Computed values

## Ru(0001)-(1×1)-H with H in all fcc hollows, surface Ru atom (bonded to 2 H and 9 Ru, and to C of the adsorbate; 0.1 Å above the adsorbate-free surface's top heavy atom) beside intact adsorbed 3-hexyne, adsorbate coverage of 0.99 per nm²
r²SCAN+rVV10 results
remark: at best metastable, as a reacted form is lower; a bond of the surface opens
min. Ru-H bond distance: 1.79 Å
maximum Ru–H bond length: 1.82 Å
min. Ru-Ru bond distance: 2.61 Å
length of the longest ruthenium–ruthenium bond: 2.77 Å
interatomic distance of the Ru-C bond (substrate to adsorbate): 2.07 Å